Calculated properties

Q: What does r²SCAN molecular dynamics give for the recoil ejection of HfF from the surface of fluorinated monoclinic HfO2(-111) surface with 18.3 F atoms per nm² (collective outward surface-normal recoil of 22.28 eV on HfF with its co-shared ligands, 3 Hf-O, 3 Hf-F and 1 F-Hf substrate bonds, Hf 2.23 Å below the highest atom, 1.31 nm² cell, 0 K, one trajectory)?
A: The polar ejection angle θ of HfF2O at the moment of escape is 18 degrees, the translational kinetic energy of HfF2O parallel to the surface at the moment of escape is 0.40 eV, the ro-vibrational KE of HfF2O upon detachment from the surface is 1.23 eV, the kinetic energy in the slab upon escape of the HfF2O species is 5.12 eV and the maximum displacement magnitude among slab atoms when the HfF2O has just cleared the surface is 2.39 Å.